First-principles data

r2SCAN+rVV10 run on TiTc(111) (Pm-3m) with a tungsten carbide (10-11) (P-6m2) overlayer finished: work of separation = 5.48 J/m², shortest distance across = 2.06 Å, contact potential = -0.109 eV
r2SCAN+rVV10 run on lanthanum yttrium oxide (100) (Pnma) with a strontium fluoride (110) (Fm-3m) overlayer finished: work of separation = 1.01 J/m², shortest distance across = 2.30 Å, interface dipole = -2.22 eV
r2SCAN+rVV10 run on barium stannate (100) (Pm-3m) with a cobalt monoboride (110) (Pnma) overlayer (remark: this method failed a lab check: work of separation) finished: work of separation = 2.66 J/m²
r2SCAN+rVV10 run on scandium tantalate (010) (P2/c) with a scandium nitride (100) (Fm-3m) overlayer finished: work of separation = 1.06 J/m², shortest distance across = 2.15 Å, interface dipole = -0.419 eV
r2SCAN+rVV10 run on barium orthoplumbate (110) (I4/mmm) with a ruthenium diboride (001) (Pmmn) overlayer (remark: this method failed a lab check: work of separation) finished: work of separation = 2.29 J/m²
r2SCAN+rVV10 run on Cr(110) on V-ended V2AlC(0001) (211 MAX structure) finished: work of separation = 5.06 J/m², work of adhesion (at most twice the metal's surface energy) = 5.06 J/m², contact angle = 52.0 degrees, spacing = 2.25 Å
r2SCAN+rVV10 run on AgIn5Se8(001) (P-42m) with a cadmium selenide (100) (F-43m) overlayer finished: work of separation = 0.676 J/m², shortest distance across = 2.58 Å, interface dipole = 0.706 eV
r2SCAN+rVV10 run on potassium magnesium fluoride (100) (Pm-3m) with a neodymium oxide (0001) (P-3m1) overlayer finished: work of separation = 0.825 J/m², shortest distance across = 2.04 Å, interface dipole = 0.303 eV